First-principles data

transition state of the gas-phase protolysis MoHCp(CO)3 + HI → MoHI(CO)3 + CpH, on the singlet surface | ωB97X-D3(BJ) | Mo-C distance (breaking bond) 2.26 Å | Mo-C Mayer bond order (breaking bond) 1.97 | H-I distance (breaking bond) 2.38 Å | H-I Mayer bond order (breaking bond) 0.27 | Mo-I distance (forming bond) 3.83 Å | Mo-I Mayer bond order (forming bond) 0.18